product-side complex on the gas-phase ligand-exchange pathway from TaI5 + Al(C2H5)3 to Ta(C2H5)I4 + Al(C2H5)2I, multiplicity = 1 / ωB97X-D3(BJ) / Al–I separation for the bond created by the reaction 2.63 Å / Mayer bond order of the new Al–I bond made by the reaction 0.64